crystal, space group, system, theory, remark, average electron effective mass [m0]
InPO3, R3m, -, optB88-vdW, -, 0.15
orthorhombic Ba₃HfZr₂O₉, Cmmm, -, DFT-PBE, -, 0.49
tetragonal Sc₂GaN₃, I4/mmm, -, WC, -, 0.24
trigonal In₄Ga₄SSe₇, P3m1, at 2 GPa, DFT (LDA), -, 0.08
perovskite thallium manganese trifluoride, -, -, PBEsol+U, -, 0.46
LiNbCl6, R-3, -, DFT (LDA), -, 1.39
germanium(II) selenide, -, "2D slab, in-plane uniaxial ε = +1.6%, ⊥ shortest lattice translation, other dimensions kept constant", DFT-PBE, "doubtful: the k-points may have missed a band edge, or a crossing of bands", 0.32
PbCdS2, Cm, on the lattice of PbCdSe2, rev-vdW-DF2, -, 0.60
trigonal Mg₃Zn₂CdS₃Se₃, P31m, -, RPBE, -, 0.17
tetragonal Ca₂ScVO₆, I4/m, (001) plane strained biaxially by -2%, DFT-PBE, -, 1.05
Na4SSe, P4/mmm, -, DFT (LDA), -, 0.24
orthorhombic W₂S₃Te, Pmc2₁, "ε_[100] = -3.6%, uniaxial", DFT (LDA), doubtful, 0.46
ScTaO4, I-4m2, -, DFT-r2SCAN, -, 0.51
monoclinic Rb₄Si₂GeCS₂, Cm, -, PBEsol+D3(BJ), -, 0.60
cristobalite-like boron orthophosphate, -, -, PBEsol+D3(BJ), -, 0.57
rhombohedral LiYPCl, R3m, "ε_biax = +2.25% in the (0001) plane, all other strains zero", DFT (LDA), -, 0.86
trigonal MgZn₃S₂Se₂, P3m1, "ε_[11̄00] = +3%, uniaxial", optB88-vdW, -, 0.16
monoclinic SiGe, P2₁/m, "ε_biax = +2.4% in the (001) plane, all other strains zero", DFT-PBEsol, doubtful: the gap is so narrow that the bands may be inverted, 0.14
hexagonal ScIn₂AlO₆, P6̄m2, constrained to the ScGa₂AlO₆ lattice, DFT-PBE, -, 0.31
orthorhombic BiPb₂NbO₆, Pmm2, -, DFT-r2SCAN, -, 0.57
Pb2LaTaO6, Amm2, -, DFT-PBE, -, 0.56
MgZnSe2, P3m1, +2.25% uniaxial strain along [11-20], DFT-PBE, -, 0.13
orthorhombic Ba₂SrZr₃O₉, Pmm2, -, vdW-DF-cx, -, 0.56
monoclinic Hg₂CrO₄, C2/c, constrained to the Hg₂MoO₄ lattice, rev-vdW-DF2, doubtful, 0.61